PET-OMat-S (machine-learned potential) run on Hf8Mo3WPb4 [I4/mmm, #139] (remark: doubtful: it relaxed to a cell whose proportions differ from the given one's by over 8%) finished: bulk modulus = 96 GPa
PBEsol run on TaMoSi [Pnma, #62] finished: density of states within about 0.4 eV of the Fermi level = 0.664 states/eV per atom
r2SCAN run on cubic diamond (carbon), (111) surface plane, 4.1 Å film with H-terminated surfaces finished: ionization potential = 4.14 eV
BLYP run on Ni2Au3CuSn6 [P-3m1, #164], neutral Cu-on-Au antisite (next to 1 Cu, 1 Ni and 6 Sn), 36-atom supercell finished: density of states within about 0.4 eV of the Fermi level = 0.412 states/eV per atom
HSE06 run on Cd2HgS3 [Imm2, #44] finished: median energy of the optical transitions = 6.062 eV
optB86b-vdW run on SrAg6Zn6 [C2/m, #12] finished: density of states within about 0.4 eV of the Fermi level = 0.330 states/eV per atom
PBEsol run on Cs2SbOF5 [I4mm, #107], (100) surface plane, 9.5 Å slab finished: ionization potential = 6.15 eV
r2SCAN run on CsK2NaAu2As2 [Pm, #6] finished: volume = 30.2 Å³ per atom
r2SCAN run on Sr3Ca2Al5Sn [P-6m2, #187], Cd incorporated on the Ca sublattice, dopant: Cd, 25% finished: density of states within about 0.4 eV of the Fermi level = 0.413 states/eV per atom
mBEEF run on RuCo3 [P-3m1, #164], (10-10) surface plane, 11.1 Å slab finished: density of states within about 0.2 eV of the Fermi level = 0.881 states/eV per atom, spin polarisation near the Fermi level = -42.83 %, largest spin moment on one atom = 2.004 μB
HSE06 run on AgGaOS [P21/c], (001) surface, 14.6 Å film finished: electron affinity = 4.26 eV
r2SCAN run on AgCrSnSe4 [Imma, #74] finished: volume = 23.9 Å³ per atom
r2SCAN run on TaNb2SiC4 [P3m1, #156], B incorporated on the C sublattice (next to 3 Nb and 1 Si), 1 in every 16 substituted finished: lattice constant a = 3.303 Å, lattice constant c = 11.26 Å, mean distance from the doped site to its 4 nearest neighbours = 2.128 Å, change in volume per atom = 0.733 %
PBEsol run on trigonal potassium hexahydridosilicate finished: bulk modulus = 21 GPa
PBEsol run on ilmenite-type zinc metatitanate [R-3, #148], (10-11) surface plane, 4.2 Å slab finished: electron affinity = 3.44 eV
r2SCAN+rVV10 run on YTi2Co3 [P4/mmm, #123], (110) surface plane, 4.2 Å slab finished: surface energy = 1.82 J/m²
HSE06 run on KIrS2 [P-3m1], (11-20) surface, 14.7 Å film finished: computed smallest direct gap = 1.505 eV
HSE06 run on MgZnMo2O8 [P2] finished: energy of mixing from ZnMoO4 and MgMoO4 in the P2/c structure = -0.250 meV/atom
r2SCAN run on CaRhSiN [P4/nmm, #129], (100) surface plane, 7.7 Å slab finished: surface energy = 1.47 J/m²
HSE06 run on Ge2Si [P31m, #157], neutral missing Si atom, 36-atom supercell finished: largest spin moment on one atom = 0.189 μB
PBEsol run on ScPd2In2 [P-3m1, #164] finished: density of states within about 0.2 eV of the Fermi level = 0.357 states/eV per atom
r2SCAN run on NiTeO4 [P-1, #2], neutral missing O atom (next to 2 Ni and 1 Te), 36-atom supercell finished: computed widest gap near the Fermi level = 1.333 eV, computed gap between filled and empty levels = 1.333 eV
r2SCAN run on HfZrSn2Se8 [P3m1, #156], Sb incorporated on the Se sublattice (site 7 of 8), 1 in every 32 substituted (remark: doubtful: it includes the strain energy of another functional's geometry) finished: substitution energy = 2.88 eV
PBEsol run on Hf3GeN2 [P63/mmc], neutral Hf vacancy (6-fold site), 48-atom cell, from the pure elements (remark: doubtful) finished: formation energy = 3.13 eV